In3 La3 Zn8 (space group No. 12), Ga-on-In substitution (Ga_In) (8-fold site), 1 out of 6 | PBEsol | electronic DOS in a window of about ±0.4 eV centered on the Fermi energy: 0.530 states/eV per atom
CaPd4In2, (100) film, about 12 Å thick (on the ordered crystal's own axes), with Ba for the outermost Ca | PBEsol | work function Φ: 3.37 eV